DFT-r2SCAN predicts that BaZnGa3 (I-4m2) has a density of 6.207 g/cm³, a mean distance to the nearest neighbour of 2.808 Å, a lattice constant a of 4.503 Å, a lattice constant c of 10.87 Å and a mean distance from the Zn site to its 4 nearest neighbours of 2.648 Å.
DFT-r2SCAN gives LaRu2Ga2C (P4/mmm) a density of 8.481 g/cm³, a mean distance to the nearest neighbour of 2.361 Å, a lattice constant a of 4.117 Å, a lattice constant c of 5.688 Å and a mean distance from the Ga site to its 5 nearest neighbours of 2.580 Å.
DFT-r2SCAN predicts that TiW3B4 (Pmm2) has a density of 12.97 g/cm³, a mean distance to the nearest neighbour of 2.088 Å, a lattice constant a of 3.081 Å, a lattice constant b of 3.177 Å, a lattice constant c of 8.406 Å and a mean distance from the Ti site to its 7 nearest neighbours of 2.339 Å.
DFT-PBEsol gives HfMgB4 (P6/mmm) (1 + 1 superlattice) a density of 7.008 g/cm³, a mean distance to the nearest neighbour of 2.028 Å, a lattice constant a of 3.101 Å, a lattice constant c of 7.001 Å, a mean distance from Mg to its 12 nearest neighbours of 2.530 Å and a mean distance from Hf to its 12 nearest neighbours of 2.478 Å.
DFT-r2SCAN gives In2Ga2NSb3 (P3m1) a density of 5.808 g/cm³, a mean distance to the nearest neighbour of 2.476 Å, a lattice constant a of 4.203 Å, a lattice constant c of 13.99 Å and a mean distance from the Ga site to its 4 nearest neighbours of 2.616 Å.
DFT-r2SCAN predicts that Mg3ZnSi2S8 (R-3m) has a density of 2.886 g/cm³, a mean distance to the nearest neighbour of 2.271 Å, a lattice constant a of 7.149 Å, a lattice constant c of 17.59 Å, a mean distance from Mg to its 6 nearest neighbours of 2.555 Å and a mean distance from Zn to its 6 nearest neighbours of 2.531 Å.
DFT-r2SCAN predicts that Rb2Pb2STe2 (C2/m) has a density of 4.966 g/cm³, a mean distance to the nearest neighbour of 3.026 Å, a lattice constant a of 16.33 Å, a lattice constant b of 4.951 Å, a lattice constant c of 8.426 Å and a β of the conventional cell of 121.0 °.
DFT-r2SCAN gives PbSiO4 (C222_1) a density of 5.556 g/cm³, a mean distance to the nearest neighbour of 1.706 Å, a lattice constant c of 7.850 Å and a mean distance from the Pb site to its 4 nearest neighbours of 2.068 Å.
DFT-r2SCAN gives Sr4CuAu (P4/mmm) a density of 4.601 g/cm³, a mean distance to the nearest neighbour of 3.296 Å, a lattice constant a of 5.374 Å, a lattice constant c of 7.635 Å and a mean distance from the Cu site to its 8 nearest neighbours of 3.297 Å.
DFT-r2SCAN gives K3RbCl4F4 (Amm2) a density of 2.571 g/cm³, a mean distance to the nearest neighbour of 2.379 Å, a lattice constant a of 5.410 Å, a lattice constant b of 5.409 Å, a lattice constant c of 18.56 Å and a mean distance from Rb to its 5 nearest neighbours of 2.744 Å.
DFT-r2SCAN gives Zr2Pd3Ag (P4mm) a density of 9.602 g/cm³, a mean distance to the nearest neighbour of 2.811 Å, a lattice constant a of 3.479 Å, a lattice constant c of 8.710 Å and a mean distance from the Zr site to its 10 nearest neighbours of 2.863 Å.
DFT-r2SCAN predicts that In4Al2As3Sb3 (P3m1) has a density of 5.107 g/cm³, a mean distance to the nearest neighbour of 2.635 Å, a lattice constant a of 4.389 Å, a lattice constant c of 21.50 Å and a mean distance from the As site to its 4 nearest neighbours of 2.649 Å.
DFT-r2SCAN predicts that InGa5P6 (P31m) has a density of 4.260 g/cm³, a mean distance to the nearest neighbour of 2.373 Å, a lattice constant a of 6.747 Å, a lattice constant c of 6.418 Å and a mean distance from the P site to its 4 nearest neighbours of 2.394 Å.
DFT-r2SCAN predicts that PdCu2Sn4 (R-3m) has a density of 8.243 g/cm³, a mean distance to the nearest neighbour of 2.675 Å, a lattice constant a of 4.277 Å, a lattice constant c of 27.02 Å and a mean distance from the Pd site to its 8 nearest neighbours of 2.736 Å.
DFT-r2SCAN predicts that BaLaRh2Ge2 (P4mm) has a density of 7.129 g/cm³, a mean distance to the nearest neighbour of 2.734 Å, a lattice constant a of 4.228 Å, a lattice constant c of 8.174 Å and a mean distance from the Rh site to its 4 nearest neighbours of 2.509 Å.
DFT-r2SCAN gives BaCaSiS4 (P21/m) a density of 3.172 g/cm³, a mean distance to the nearest neighbour of 2.360 Å, a lattice constant a of 6.539 Å, a lattice constant b of 6.699 Å, a lattice constant c of 8.386 Å and a β of the conventional cell of 108.0 °.
DFT-r2SCAN gives HfTiZrSn (P4mm) a density of 8.676 g/cm³, a mean distance to the nearest neighbour of 2.983 Å, a lattice constant a of 3.605 Å, a lattice constant c of 6.425 Å and a mean distance from the Zr site to its 14 nearest neighbours of 3.226 Å.
DFT-HSE06 gives RbO3Cl (P2_1/m) a density of 2.776 g/cm³, a mean distance to the nearest neighbour of 1.775 Å, a lattice constant a of 4.915 Å, a lattice constant b of 5.830 Å, a lattice constant c of 7.479 Å and a β of the conventional cell of 109.5 °. In experiments on RbO3Cl (R3m), the density is 3.184 g/cm³ (293 K).
DFT-PBEsol predicts that ordered PbSe0.75S0.25 (Pm-3m) has a density of 8.189 g/cm³, a mean distance to the nearest neighbour of 3.030 Å, a lattice constant a of 6.060 Å, a mean distance from Se to its 6 nearest neighbours of 3.030 Å and a mean distance from S to its 6 nearest neighbours of 3.030 Å.
DFT-r2SCAN gives Ca3ZnAl3Cd2 (P-62m) a density of 3.956 g/cm³, a mean distance to the nearest neighbour of 2.878 Å, a lattice constant a of 7.562 Å, a lattice constant c of 4.166 Å and a mean distance from the Cd site to its 9 nearest neighbours of 3.081 Å.
DFT-r2SCAN gives ZrMnAu4 (C2/m) a density of 14.43 g/cm³, a mean distance to the nearest neighbour of 2.843 Å, a lattice constant a of 9.365 Å, a lattice constant b of 3.554 Å, a lattice constant c of 6.932 Å and a β of the conventional cell of 111.3 °.
DFT-r2SCAN predicts that Nb2W2CN3 (P3m1) has a density of 11.95 g/cm³, a mean distance to the nearest neighbour of 2.173 Å, a lattice constant a of 2.893 Å, a lattice constant c of 11.65 Å and a mean distance from the W site to its 6 nearest neighbours of 2.145 Å.
DFT-r2SCAN predicts that Mg3Pd6Ag2Au (C2/m) has a density of 9.832 g/cm³, a mean distance to the nearest neighbour of 2.764 Å, a lattice constant a of 9.439 Å, a lattice constant b of 5.844 Å, a lattice constant c of 6.921 Å and a β of the conventional cell of 95.96 °.
DFT-r2SCAN gives ordered Ge0.4Si0.6 (R-3m) a density of 3.615 g/cm³, a mean distance to the nearest neighbour of 2.378 Å, a lattice constant a of 3.908 Å, a lattice constant c of 47.83 Å and a mean distance from the Ge site to its 4 nearest neighbours of 2.404 Å.